1. NaCaAg4 in F-43m: phonons alone in r2SCAN, at 300 K mean free path of electrons at 300 K 15.7 nm
2. Cu2Pd2Ba3 in R-3m, No. 166: phonons alone in PBEsol, at 300 K mean free path of electrons at 300 K 10.9 nm
3. ReMo3K2O12 in R-3m, No. 166: phonons alone in PBEsol, at 300 K mean free path of electrons at 300 K 22.2 nm
4. Al2Zn2La in I4/mmm, No. 139: phonons alone in PBEsol, at 300 K mean free path of electrons at 300 K 13.5 nm